Formula & Symmetry & Theory & Formation energy [eV/atom] \\
\hline
Bi3FeO7 & Imma & r2SCAN & -1.18 \\